{"formula": "Ga₂SnBi₂", "sg": "I4/mmm", "case": "119Sn Mössbauer spectrum", "xc": "r2SCAN+rVV10", "isomeric shift of Sn referred to CaSnO₃ or SnO₂ [mm/s]": 2.85, "Sn quadrupole splitting [mm/s]": -0.09, "Vzz(Sn) [×10²¹ V/m²]": 1.03, "tin electric field gradient (EFG) asymmetry parameter": 0.00}